Q: What does MACE-MPA-0 (machine-learned potential) give for Pb4Sn4SeTe7 [R3m] (at 6 GPa)?
A: The volume is 30 Å³ per atom.

Task: estimate the r²SCAN result for TiMn2Fe5 [I4/mmm] (under 2.5 GPa pressure) (remark: doubtful: it relaxed to a cell whose proportions differ from the given one's by over 8%).
Answer: volume 13 Å³ per atom

Q: What does r²SCAN give for chalcopyrite cadmium tin diarsenide [I-42d] (uniaxial strain ε = +1% along [100])?
A: The volume is 28 Å³ per atom.

Task: estimate the GGA-PBE result for Na3FeAs2 [Ibam].
Answer: volume 23 Å³ per atom

Q: What does r²SCAN give for WMoRuNi [Pmm2] (uniaxial strain ε = +0.8% along [010])?
A: The volume is 14 Å³ per atom.

Task: estimate the SevenNet-0 (machine-learned potential) result for Cr4FeAl2O [P-3m1] (remark: doubtful: it relaxed to a cell whose proportions differ from the given one's by over 8%).
Answer: volume 12 Å³ per atom

Q: What does GGA-PBEsol give for MgHg2ZnTe4 [P3m1]?
A: The volume is 33 Å³ per atom.

Q: What does r²SCAN give for SrTaH7 [P21/m]?
A: The volume is 10 Å³ per atom.